Computed values

1. ZrTa2 (space group P63/mmc), (10-10) surface, 14.4 Å film: PET-MAD-S 1.6 (machine-learned potential) surface energy 2.32 J/m²
2. (10-10)-oriented SrMgAg2In2 surface (space group #164), slab thickness = 12.3 Å: PET-OMat-S (machine-learned potential) surface energy 0.76 J/m²
3. (100)-oriented CdZn4S4Se surface (space group #119), slab thickness = 5.8 Å: PET-MAD-S 1.6 (machine-learned potential) surface energy 0.53 J/m²
4. In2AlNP2 (space group Imm2), (010) surface, 9.8 Å film: MACE-MPA-0 (machine-learned potential) surface energy 0.66 J/m²
5. Hf4AuZnC2 (space group P-6m2), (11-20) surface, 6.5 Å film: hybrid DFT (HSE06) (remark: doubtful: it includes the strain energy of another functional's geometry) surface energy 2.10 J/m²
6. (110)-oriented TaRh2Al surface (space group #123), slab thickness = 4.1 Å: DFT (r2SCAN) surface energy 2.48 J/m²
7. TiMo2 (space group P-3m1), (10-10) surface, 7.6 Å film: DFT (LDA) (remark: doubtful: it includes the strain energy of another functional's geometry) surface energy 3.21 J/m²
8. ReAl12 (space group Im-3), (001) surface, 11.2 Å film: DFT (LDA) (remark: doubtful: it includes the strain energy of another functional's geometry) surface energy 1.40 J/m²
9. LaIrRhSb2 (space group P4/nmm), (100) surface, 4.6 Å film: DFT (PBEsol) surface energy 0.84 J/m²
10. (110)-oriented zircon-type scandium vanadate surface (space group #141), slab thickness = 4.8 Å: vdW-DF3-opt2 (remark: doubtful: it includes the strain energy of another functional's geometry) surface energy 0.92 J/m²
11. (10-10)-oriented Sc4PdNi3 surface (space group #166), slab thickness = 5.2 Å: r²SCAN+rVV10 (remark: doubtful: it includes the strain energy of another functional's geometry) surface energy 1.73 J/m²
12. (10-11)-oriented CuAl4 surface (space group #166), slab thickness = 9.7 Å: DFT (PBEsol) surface energy 1.07 J/m²
13. (11-20)-oriented IrRh2Ni2Al5 surface (space group #160), slab thickness = 8.3 Å: hybrid DFT (HSE06) (remark: doubtful: it includes the strain energy of another functional's geometry) surface energy 1.83 J/m²
14. (100)-oriented K5H4F surface (space group #71), slab thickness = 5.9 Å: DFT (LDA) (remark: doubtful: it includes the strain energy of another functional's geometry) surface energy 0.41 J/m²
15. (110)-oriented VRuRhZn surface (space group #216), slab thickness = 8.4 Å: r²SCAN+SOC surface energy 2.49 J/m²
16. (010)-oriented ScTiIr surface (space group #62), slab thickness = 8.6 Å: DFT (r2SCAN) surface energy 1.93 J/m²